We ran hybrid DFT (HSE06) on a Mg–P defect pair (Mg_Ga–P_N) in GaN (charge 0, spin 1/2, about C3v symmetry, nucleus: N with 4 Ga at 1.95 to 1.96 Å, 3.26 Å from the atom with the most spin, mean of 3 alike) and found that its ¹⁴N isotropic hyperfine coupling constant is 5.18 MHz, its nitrogen-14 anisotropic hyperfine parameter (A∥ − a)/2 is 2.51 MHz, its C_Q(¹⁴N) is 0.36 MHz, its quadrupole asymmetry parameter is 0.17, its net spin within the atom's Voronoi cell is 0.046 electrons and its PAW-sphere s spin population of the atom is 0.002 electrons.

We ran r2SCAN on HSE06 geometries on a substitutional Os impurity at the Al site (Os_Al) in AlN (charge +2, spin 1/2, about Cs symmetry, nucleus: N with 3 Al at 1.95 to 1.96 Å and 1 Os at 2.01 Å, 2.01 Å from the atom with the most spin) (remark: in a test radical the isotropic part was over 25% off the all-electron value) and found that its ¹⁴N isotropic hyperfine coupling constant is 2.48 MHz and its nitrogen-14 anisotropic hyperfine parameter (A∥ − a)/2 is 3.65 MHz.

When a Si–Si defect pair (Si_N–Si_N) in β-Si₃N₄ (charge +1, spin 1/2, on the N site with 3 Si at a mean 1.73 Å and the N site with 3 Si at a mean 1.73 Å, about C3 symmetry, nucleus: N with 3 Si at 1.71 to 1.73 Å, 5.42 Å from the atom with the most spin, mean of 3 alike) is calculated with hybrid DFT (HSE06) (remark: this charge is never the stable one), the ¹⁴N isotropic hyperfine coupling constant is 0.56 MHz, the nitrogen-14 anisotropic hyperfine parameter (A∥ − a)/2 is 0.15 MHz, the C_Q(¹⁴N) is -2.26 MHz, the quadrupole asymmetry parameter is 0.28, the net spin within the atom's Voronoi cell is 0.002 electrons and the p contribution to the site's PAW-sphere spin magnetisation is 0.002 electrons.